Simulation summary

According to band alignment in G0W0 (on r²SCAN's bands), the Li2Si3O7(001) surface in #57 has an ionisation energy of the most stable surface (G₀W₀) of 9.10 eV and a G0W0 electron affinity of the most stable surface of 0.01 eV.
According to band alignment in G0W0 (on r²SCAN's bands), the Ca8Zn4Ge5Si3O28(110) surface in #1 (remark: from the mean of two faces 0.4 eV apart) has an ionisation energy of the most stable surface (G₀W₀) of 8.70 eV and a G0W0 electron affinity of the most stable surface of 2.30 eV.
According to band alignment in G0W0 (on r²SCAN's bands), the HgZn2Se3(010) surface in #9 has an ionisation energy of the most stable surface (G₀W₀) of 6.64 eV and an E_vac − E_CBM (G_0W_0) of 5.09 eV.
According to band alignment in G0W0 (on r²SCAN's bands), the (001) surface of Hf2Se3S3 in Pm (remark: from the mean of two unlike faces) has an ionisation energy of the most stable surface (G₀W₀) of 6.23 eV and an E_vac − E_CBM (G_0W_0) of 4.58 eV.
At the band alignment in G0W0 (on r²SCAN's bands) level, the Nd3AlSe6(110) surface in #36 (remark: 4f levels left out) shows an ionisation energy of the most stable surface (G₀W₀) of 6.67 eV and an E_vac − E_CBM (G_0W_0) of 3.60 eV.
At the band alignment in G0W0 (on r²SCAN's bands) level, the (001) surface of KTl4Se2I in I4/mcm shows an ionisation energy of the most stable surface (G₀W₀) of 5.04 eV and a G0W0 electron affinity of the most stable surface of 3.98 eV.
According to band alignment in G0W0 (on r²SCAN's bands), the TlBaVO4(101) surface in #62 has an ionisation energy of the most stable surface (G₀W₀) of 7.19 eV and an E_vac − E_CBM (G_0W_0) of 1.70 eV.
At the band alignment in G0W0 (on r²SCAN's bands) level, the (0001) surface of Cs2AgIn3F12 in R-3m (remark: the crystal distorts in a learned potential) shows an ionisation energy of the most stable surface (G₀W₀) of 7.76 eV and an E_vac − E_CBM (G_0W_0) of 1.95 eV.
At the band alignment in G0W0 (on r²SCAN's bands) level, the cubic perovskite PbHfO3(100) surface (remark: from the mean of two faces 1.1 eV apart; a learned potential puts a cut that couldn't be used 0.21 J/m² lower; the crystal distorts in a learned potential) shows an ionisation energy of the most stable surface (G₀W₀) of 6.33 eV and an E_vac − E_CBM (G_0W_0) of 2.60 eV.
At the band alignment in G0W0 (on r²SCAN's bands) level, the NaY(SO4)2(10-1) surface in #12 (remark: about 1.5 eV less on a face of like energy) shows an ionisation energy of the most stable surface (G₀W₀) of 10.07 eV and an E_vac − E_CBM (G_0W_0) of 1.04 eV.
According to band alignment in G0W0 (on r²SCAN's bands), the xenotime-type ScAsO4(100) surface has an ionisation energy of the most stable surface (G₀W₀) of 9.79 eV.
At the band alignment in G0W0 (on r²SCAN's bands) level, the Mg2Al2Po5(0001) surface in #164 shows an ionisation energy of the most stable surface (G₀W₀) of 4.79 eV and an E_vac − E_CBM (G_0W_0) of 4.36 eV.